Q³ α-cristobalite SiO2(101) surface (4.9 SiOH nm⁻²), those unreacted O-H bonds that were held in place (4 per cell) around the step O-H* + SiMe3(OMe) → O-SiMe2(OMe)* + CH4, 1.6 nm² cell by finite-field PBEsol (remark: not checked against measurements; each bond is taken as a local mode) -> total IR int. of their str. modes (before step, out-of-plane E-field) 24 km/mol